DFT results

Formula & Symmetry & Method & Calculated min. direct gap [eV] & Bandgap calculated with spin–orbit coupling (SOC) [eV] & Calculated E_g^dir (with SOC) [eV] \\
\hline
BaLaAgTe3 & P2_1/m, monoclinic & HSE06 & 1.38 & 1.18 & 1.21 \\